| crystal | space group | functional | remark | highest optical phonon frequency at Γ [1/cm] |
|---|---|---|---|---|
| Ta$_{2}$TiCo$_{9}$ | P$\bar{3}$m1, trigonal | PBEsol | without LO-TO splitting | 299 |
| Ag$_{2}$ZnPbS$_{4}$ | I$\bar{4}$, tetragonal | r2SCAN | without LO-TO splitting | 296 |